First-principles data

HSE06 on r²SCAN geometries run on non-crystalline InGaZnO₄ formed by cooling at 3 kelvin per picosecond, O atom (bonded to 1 In, 2 Ga and 1 Zn; 3.14 Å from the defect) at interstitial H (charge -1; as a hydroxyl; nearest metals Ga at 2.4 Å, Ga at 2.4 Å, In at 2.6 Å, In at 2.7 Å and In at 2.9 Å) (remark: such values missed their lab check; a learned potential made the glass; metals trap two of the electrons, and in HSE06 such forms are almost never as stable as charge +1) finished: nuclear quadrupole coupling constant C_Q of ¹⁷O = 3.41 MHz